First-principles data

r²SCAN gives the (100) surface of NaAcS2 (space group I41/amd) a surface energy per unit area of 0.5 J/m2.